Compound	Space group	Case	Method	Remark	Result
the gas-phase dissociation ClO3F → ClO2F + O	-	-	CCSD(T)//ωB97X-D3(BJ)	not checked against measurements	D_0 2.11 eV
OH-covered am-Al2O3 in a rearranged geometry, with 1.8 × 10¹⁴ OH/cm² replaced by F	-	1.11 nm² surface cell	r²SCAN+rVV10	from a provisional projection; one patch of a glass that a learned potential made	ICOHP_avg,before of retained Al–O back bonds for surface Al that ends up bonded to 1 added F -5.83 eV; average Al-O back-bond ICOHP after surface modification (unbroken bonds, surface Al with 1 added F) -5.85 eV
the gas-phase reaction GeCl3I → GeCl3 + I	-	-	r²SCAN-D4//PBE0-D3(BJ)	-	bond dissociation energy at 298 K (as an enthalpy) 232.0 kJ mol⁻¹
bare Co(0001)	-	C atom (in C5H5Mg; bonded to H, 2 C and Mg; one of 5 alike) of reacted MgCp2 (split into C5H5Mg (on Co) and C5H5 (on Co)), coverage 1.19 per nm²	RPBE ΔSCF on r²SCAN+rVV10 geometries	its lab check passed, but had no case like this; other products may be lower; the hole is probably overscreened in this small cell; a charge-transfer final state, so the main line may lie higher	C 1s core-electron binding energy (CEBE) from E_F on a scale anchored to one measured line 284.54 eV
V_O defect in the vicinity of the polar-face 4H-SiC/nitrided SiO2 interface	-	0.9 Å into the amorphous SiO2 from interface 1, the Si face, (0001), of 4H-SiC against nitrided SiO2	TASK	one site in one model; shallow levels aren't counted	stable charge state across the 4H-SiC band gap 0.00 e
gaseous GeCl2(CO)	-	name: carbonyldichlorogermanium	ωB97M-V without VV10//ωB97X-D3(BJ)	-	dipole moment 2.72 D
indium gallium zinc oxide	P2/m, monoclinic	Os-on-Ga substitution (Os_Ga), ordered cations, spin moment of 2 μB in the +3 charge state and 1 μB in the +2 charge state	HISS	such values missed their lab check	E_em for electron capture at q = +3 (vertical, if radiative) 1.61 eV; vertical photoionization energy for electron emission from charge state +2 3.67 eV; vertical luminescence energy for valence-band hole capture, initial defect charge +2 0.37 eV; Franck-Condon photoionization energy for hole release from charge +3 2.43 eV
Ir(111) with one Ir atom 2.2 Å below the surface replaced by As	-	-	r²SCAN+rVV10 on rescaled rev-vdW-DF2 geometries	the same calculation in rev-vdW-DF2 missed its lab check on pure metals	ΔE for host + AsH3(g) → host with As in place of one Ir + 3/2 H2(g) + Ir(s) 0.68 eV; energy of the impurity at this site relative to the same kind of site 4.4 Å deep (negative means more stable here) -0.33 eV